Calculated properties

Compound  Case  Theory  Te 5p share of the orbital emptied by vertical ionization [%]  C 2p share of the orbital emptied by vertical ionization [%]  Root-mean-square radius of the orbital emptied by vertical ionization [Å]
gaseous TePh2  name: diphenyltellurium  ωB97M-V//ωB97X-D3(BJ)  79  20  2.2